DFT results

With RPBE//r²SCAN+rVV10, we obtain for the reaction O-H* + O-Co(iPr-amd)* → (O)2Co* + HiPr-amd (later ligand exchange; following O-H* + Co(iPr-amd)2 → O-Co(iPr-amd)* + HiPr-amd; the grafted Co is bonded to one O of the surface; iPr-amd = N,N'-diisopropylacetamidinato) on amorphous SiO2 with 4.1 OH per nm² (1.45 nm² cell) (remark: not checked against measurements; its electronic state is in doubt; may be largely strain; one patch of a glass that a learned potential made; the initial surface has a lower form; the reference surface isn't in its lowest form) an energy of reaction to the separated products of -0.74 eV and a ΔEr to the adsorbed product state, prior to desorption of -1.56 eV.
Calculations on the surface step NH₂* + O* → NH* + OH* on the Sc/Si-terminated (010) surface of ScSi, indexed with axes c < a < b with optB88-vdW//rev-vdW-DF2 (remark: not checked against measurements) yield an energy of reaction with all species adsorbed separately of 0.76 eV.
Calculations on the reaction Ni(CH2CHCH2)* → Ni* + CH2CHCH2* on Ni/Si-terminated NiSi(010) (axes b < a < c) with RPBE//rev-vdW-DF2 (remark: this method puts whole depositions too far uphill) yield an energy of reaction with all species adsorbed separately of 0.07 eV.
With RPBE//rev-vdW-DF2, we obtain for the reaction SiCl₄* → SiCl₃* + Cl* on Si-terminated IrSi(011) (axes b < a < c) precovered with 10.2 P per nm² (surface cell area 1.57 nm²) (remark: not checked against measurements; the surface itself rearranges; the layer rearranges into a higher form than its reference, and a lower one may exist; an adsorbed state may be short-lived) an energy of reaction with all species adsorbed separately of 0.62 eV.
With r²SCAN+rVV10//rev-vdW-DF2, we obtain for the reaction cyclo[CCCH2CCHCHCHCH]* → CH2CCHCHCHCHCC* on Al/Cu-terminated θ-CuAl2(101) (remark: not checked against measurements) an energy of reaction with all species adsorbed separately of 0.04 eV.
Calculations on the etch step (*Ge)2(*GeF)GeF + F(g) → (*Ge)2GeF2 + *GeF• (F• breaking the Ge-Ge dimer bond) on Ge(100)-(2×1), with one F on each dimer atom (1.28 nm² cell) with rev-vdW-DF2//r²SCAN+rVV10 (remark: not checked against measurements) yield an energy change from the separated reactants to the product of -3.93 eV.
Calculations on the etch step H(g) → H (on the site's neighbour Ge), with the surface's Ge-Ge parted (the first reaction of H• near the Si-Ge back bond of (*Ge)(*GeF)(*Si)SiF) on Si₀.₅Ge₀.₅(100)-(2×1):F (one F per dimer atom) (near the site: one Ge that starts bonded to Si at 2.39, Ge at 2.44, Ge at 2.44 and Ge at 2.45 Å, 1.22 nm² cell) with HSE06-D3(BJ)//r²SCAN+rVV10 with a ωB97M-V cluster correction (remark: not checked against measurements; one random arrangement of the alloy) yield an E_rxn (product minus isolated reactants) of -1.05 eV.
Calculations on the reaction NiCp(NO)* → Ni(cyclo[CCHCHCHCH])(NO)* + H* on Ni-terminated δ-Ni2Si(100) (axes b < a < c) precovered with 15.3 Si per nm² (1.05 nm² cell) with RPBE//rev-vdW-DF2 (remark: this method puts whole depositions too far uphill; the surface itself rearranges; an adsorbed state may be short-lived) yield an energy of reaction with all species adsorbed separately of -0.07 eV.
With rev-vdW-DF2//r²SCAN+rVV10, we obtain for the reaction O-GaEt2* + O3 → O-GaEt(CH2CH2-OOOH)* (oxidant's insertion; following O-H* + GaEt3 → O-GaEt2* + C2H6; the grafted Ga is bonded to one O and one OH of the surface) on β-phase Ga₂O₃(010) surface after hydroxylation, with areal densities of 5.8 nm⁻² for terminal OH and 5.8 nm⁻² for bridging OH (1.37 nm² surface cell) (remark: not checked against measurements) an energy change on going from the separated reactants to the product of -1.92 eV and a reaction energy relative to the separated reactants, product at the best site found of -2.45 eV.
With r²SCAN on r²SCAN+rVV10 geometries, we obtain for the reaction Al-O + HBr → Al-Br + H-O of one molecule with one Al-O bond in a-Al₃O₃N (for one 1.74 Å bond between the attacked Al (bound to 2 O, 2 N) and the leaving O (bound to 3 Al, at 90° and 124° to the bond), selected for a low-energy transition state) (remark: the same calculation in r2SCAN+rVV10 missed its lab check on reaction energies; a learned potential made the glass; other bonds change too; the search is unsure in glasses with a metal; the molecule falls apart with no barrier; the attacked bond doesn't fully break) an E(product) − E(empty glass) − E(free molecule) of 1.46 eV.
Calculations on the reaction SiH2I2* → SiH2I* + I* on Si-terminated PtSi(011) (axes b < a < c) precovered with 4.4 PF3 per nm² (surface cell area 1.58 nm²) with r²SCAN+rVV10//rev-vdW-DF2 (remark: not checked against measurements; the layer rearranges into a lower form than its reference; an adsorbed state may be short-lived; the surface itself rearranges; the layer rearranges into a higher form than its reference, and a lower one may exist; the layer has a lower arrangement that the search missed; the search may have missed a lower arrangement of the layer) yield an energy of reaction with all species adsorbed separately of -0.73 eV.
With r²SCAN+rVV10//rev-vdW-DF2, we obtain for the reaction CH3OH* → CH3* + OH* on Ru(10-15) precovered with 2.4 Me-amd per nm² (1.69 nm² cell, Me-amd: N,N'-dimethylacetamidinate) (remark: not checked against measurements) an energy of reaction with all species adsorbed separately of -0.99 eV.
Calculations on the reaction Si2H6(g) → SiH3* + SiH3* (dissociative adsorption; SiH3 goes to the Ga atom and SiH3 to the N atom) at two bonded surface atoms (bare Ga and bare N) on clean GaN (101̄0) facet (1.32 nm² surface cell) with r²SCAN+rVV10 (remark: not checked against measurements) yield an energy change on going from the separated reactants to the product of -2.86 eV.
Calculations on the reaction Se-Se + H2 → Se-H + H-Se of one molecule with one Se-Se bond in a-GeSe₂ (average of 2 typical bonds) with r²SCAN on r²SCAN+rVV10 geometries (remark: the same calculation in r2SCAN+rVV10 missed its lab check on reaction energies; a learned potential made the glass) yield an E(product) − E(empty glass) − E(free molecule) of 0.10 eV.
With r²SCAN+rVV10//rev-vdW-DF2, we obtain for on-surface decomposition of Al(N(CH₃)₂)3Br* to Al(N(CH₃)₂)3* and Br* on D0₂₃ ZrAl₃(110) with Al termination (remark: this method puts whole depositions too far uphill) an energy of reaction with all species adsorbed separately of -0.53 eV.
Calculations on the reaction AlCpCl2* → AlCl2* + (Cp)* on Al/Cu-terminated η2-CuAl(001) (axes b < c < a) with RPBE//rev-vdW-DF2 (remark: this method puts whole depositions too far uphill) yield an energy of reaction with all species adsorbed separately of 0.18 eV.
Calculations on the etch step F2(g) → 2 F (each on 1 Si) (F2 breaking its F-F bond) on bare Si(111)-(2×2) with adatoms and rest atoms (1.54 nm² surface cell) with HSE06-D3(BJ)//r²SCAN+rVV10 (remark: not checked against measurements) yield an energy change from the separated reactants to the product of -9.53 eV.
Calculations on the reaction SiH3Cl* → SiH3* + Cl* on Si-terminated tetragonal MoSi2(112) precovered with 2.4 (CH3)3CN per nm² (1.65 nm² cell) with rev-vdW-DF2 (remark: not checked against measurements) yield an energy of reaction with all species adsorbed separately of -0.82 eV.
Calculations on HfH(NH)F* → Hf(NH)F* + H* on Hf/N-terminated HfN(100) with r²SCAN+rVV10//rev-vdW-DF2 (remark: this method puts whole depositions too far uphill) yield an energy of reaction with all species adsorbed separately of 0.27 eV.
With r²SCAN+rVV10//rev-vdW-DF2, we obtain for the elementary step NO* → N* + O* over the Si-terminated (210) surface of HfSi (cell axes b < c < a) (remark: not checked against measurements) an energy of reaction with all species adsorbed separately of -3.32 eV.
With RPBE//rev-vdW-DF2, we obtain for the reaction (CH3)2NNH2* → N(CH3)2* + NH2* on Pt(111) (remark: not checked against measurements) an energy of reaction with all species adsorbed separately of 0.02 eV.
Calculations on the reaction Ir(MeCp)(cod)* → Ir(cyclo[CCH2CH2CHCHCH2CH2CH])(MeCp)* + H* on Ir(111) precovered with 5.0 O per nm² (1.61 nm² cell, cod: 1,5-cyclooctadiene) with rev-vdW-DF2 (remark: this method puts whole depositions too far uphill; an adsorbate's ring lies on the surface, and has nearly left its metal) yield an energy of reaction with all species adsorbed separately of -1.67 eV.
With r²SCAN+rVV10//rev-vdW-DF2, we obtain for N₂O* dissociation to N₂* + O* on CH₂CHCH₂/Rh(111) with 3.0 CH₂CHCH₂ species/nm² (surface cell area 1.01 nm²) (remark: not checked against measurements; the slab's lower magnetic state isn't used) an energy of reaction with all species adsorbed separately of -2.52 eV.
Calculations on the reaction O-H* + BCl3 → O-BCl2* + HCl (first ligand exchange) on hydroxylated wurtzite ZnO (101̄0) with terminal OH, bridging OH and H₂O densities of 3.0, 3.0 and 3.0 nm⁻² respectively (1.34 nm² surface cell) with ωB97M-V//r²SCAN+rVV10 (remark: not checked against measurements) yield a best-site reaction energy including product desorption, from separated reactants to separated products (best of the sites found) of -1.45 eV.